When monoclinic LaLuO$_3$ (space group C2/m) is calculated with HSE06 hybrid DFT (remark: doubtful: the cell and its end members may not have kept one structure), the formation energy referenced to the P$\bar{3}$m1 phases of Lu$_2$O$_3$ and La$_2$O$_3$ is 40.09 meV atom⁻¹.